crystal	space group	method	cell volume per atom [Å3/atom]
Mn2FeNi2	C2/m	MEAM (force field)	12
HgZnS2	R3m	PBEsol	22
Ag6SnSb	P-6m2	PBEsol	18
AgCuZn2	I-4m2	PET-MAD-S 1.6 (machine-learned potential)	14
CoPt2	Cmcm	SevenNet-l3i5 (machine-learned potential)	14
Al2Te2Se	I41md	WC	35
TaNbS4	P2/m	rVV10	20
MoPd5Cu2	Fmmm	EAM (force field)	15